First-principles data

Task: estimate the r2SCAN meta-GGA result for Co2TbB2 in I4/mmm, tetragonal (remark: not the ground state).
Answer: formation energy -0.52 eV/atom

Task: estimate the PET-MAD-S 1.6 (machine-learned potential) result for Cu3SbTe4 in Pmn21, orthorhombic.
Answer: formation energy -0.08 eV/atom

Task: estimate the GGA-PBEsol result for Ni6Rh3Co3Zr4 in Fmmm, orthorhombic.
Answer: formation energy -0.44 eV/atom

Q: What does r2SCAN meta-GGA give for PtNi7Ba4P12 in P-1, triclinic (remark: doubtful: it includes the strain energy of another functional's geometry)?
A: The formation energy is -0.81 eV/atom.

Q: What does PET-MAD-S 1.6 (machine-learned potential) give for YNa2KBrCl5 in P1, triclinic?
A: The formation energy is -2.33 eV/atom.

Q: What does r2SCAN meta-GGA give for NiRu2Sc3 in P4/mmm, tetragonal?
A: The formation energy is -0.61 eV/atom.

Q: What does DFT-LDA give for Hf3ScTe8 in C2/m, monoclinic (remark: doubtful: it includes the strain energy of another functional's geometry)?
A: The formation energy is -0.79 eV/atom.

Task: estimate the HSE06 hybrid DFT result for Zn3BeSe4 in P-43m, cubic.
Answer: formation energy -0.87 eV/atom

Task: estimate the WC result for VMoO5 in P4/n (remark: doubtful: it includes the strain energy of another functional's geometry).
Answer: formation energy -2.14 eV/atom

Q: What does DFT-LDA give for NiZr2GeSi in C2/m, monoclinic (remark: doubtful: it includes the strain energy of another functional's geometry)?
A: The formation energy is -0.95 eV/atom.

Q: What does HSE06 hybrid DFT give for Ti8Si in I4/mmm, tetragonal (remark: doubtful: it includes the strain energy of another functional's geometry)?
A: The formation energy is -0.15 eV/atom.

Q: What does SOGGA give for ordered LaPtSb0.5P0.5 in P3m1, trigonal (remark: doubtful: it includes the strain energy of another functional's geometry)?
A: The formation energy is -1.20 eV/atom.

Q: What does GGA-PBEsol give for Zr5SeS3 in Cm?
A: The formation energy is -1.37 eV/atom.

Task: estimate the MACE-MPA-0 (machine-learned potential) result for Ru2MnTa3 in P4/mmm, tetragonal.
Answer: formation energy -0.33 eV/atom

Q: What does PET-OMat-S (machine-learned potential) give for Ni3Nb in P63/mmc, hexagonal?
A: The formation energy is -0.27 eV/atom.
Experiment gives Ni3Nb (δ) a formation enthalpy of -130 kJ/mol.

Task: estimate the HSE06 hybrid DFT result for Zr7Hf2 in P-62m, hexagonal (remark: doubtful: it includes the strain energy of another functional's geometry).
Answer: formation energy 0.04 eV/atom